amorphous indium gallium oxide with an atomic In:Ga ratio of 1:1, In atom (bonded to 5 O; 3.35 Å from the defect) at an O vacancy (charge +2; the missing O was bonded to 1 In and 2 Ga; nearest metals In at 2.4 Å, Ga at 2.9 Å, In at 3.3 Å, Ga at 3.4 Å and Ga at 3.5 Å) / LAK on r2SCAN geometries (remark: such values missed their lab check, which had only other elements; a learned potential made the glass; includes a lasting rearrangement of the glass) / quadrupole coupling constant C_Q of ¹¹⁵In: 201 MHz
amorphous indium zinc oxide with an atomic In:Zn ratio of 1:5, Zn atom (bonded to 4 O; 2.72 Å from the defect) at interstitial H (charge +1; as a hydroxyl; nearest metals Zn at 2.3 Å, Zn at 2.3 Å, Zn at 2.6 Å, Zn at 2.6 Å and Zn at 2.7 Å) / HSE06 on r2SCAN geometries (remark: such values missed their lab check; a learned potential made the glass) / ⁶⁷Zn NQCC (C_Q): 19.4 MHz
aqueous-phase scission of the germanium–silicon bond in Ge(OH)F₂-SiH₃ (a molecular model for SiGe) by the HF₂⁻ ion, 3 extra explicit H2O, [etchant] = 1 M, associative pathway / ωB97M-V/SMD//B3LYP-D4 (remark: this method missed its lab check; in ωB97M-V/SMD it lies below a neighboring minimum, so is no barrier from that side) / Gibbs energy change from the separated reactants to transition state 2 (formation of the Ge–F bond accompanied by hydrogen transfer) at 25 °C: 35.0 kJ/mol
NiAl (space group Pm-3m), K migration by the vacancy mechanism, on Ni's site, paired with a vacancy of Ni / optB86b-vdW on r2SCAN geometries (remark: the same calculation in r2SCAN missed its lab check; may not be converged with the cell's size; an upper bound) / diffusion activation energy at constant vacancy concentration: 2.31 eV
β-Si₃N₄(101̄0) with surface densities of 4.5 nm⁻² for NH₂ and 4.5 nm⁻² for NH, band of the wag of NH2 bonded to Si (mixed with the motion of the slab's own bonds; 6 modes per cell) at the reacting site before the step N-H* + HfCl4 → N-HfCl3* + HCl, 1.3 nm² surface cell / r2SCAN+rVV10 (remark: not checked against measurements; less sure, as it couples to atoms that were held) / infrared intensity per cell for polarization perpendicular to the surface: 170 km/mol
alpha-cristobalite SiO₂ (101) surface, single silanol coverage 4.9 /nm², reaction O-H* + O-SiCl3* → (O)2SiCl2* + HCl (later ligand exchange; following O-H* + SiCl4 → O-SiCl3* + HCl; the grafted Si is bonded to one O of the surface), 1.63 nm² supercell / RPBE//r2SCAN+rVV10 (remark: not checked against measurements) / ΔE_rxn (separated products): 0.11 eV / energy change of reaction up to the adsorbed products: 0.15 eV / E_des of the gaseous product: -0.04 eV
monolayer α-In₂Se₃-type AlInS₃ whose planes run S, Al, S, In, S from the bottom, coherent reversal path at constant lattice, polar (tetrahedral site at bottom) form / GGA-PBEsol (remark: not checked against measurements) / forward switching barrier from the polar form: 161.12 meV per 5-atom cell / polarisation back-switching barrier from the reversed form: 46.90 meV per 5-atom cell
IGZO (space group R3m, No. 160), lanthanum atom occupying a zinc lattice site, ordered cell, defect charge +1 / PBEsol (partly with r2SCAN force constants) + T-matrix (remark: not checked against measurements; the defect's scattering is probably a little low; a charged defect's resonance can depend on the cell's size; the real, disordered material conducts heat much less well) / lowest resonant phonon-scattering frequency, sharp or broad, from the scattering phase shifts: 1.7 THz